BiNb2Ti4 [C2, No. 5] / r2SCAN meta-GGA / electric field gradient (EFG) Vzz at bismuth nuclei: -12.9 ×10²¹ V/m² / (Vxx − Vyy)/Vzz at the Bi site: 0.88 / abs(CQ) for Bi: 131 MHz / highest Bi NQR frequency: 20.4 MHz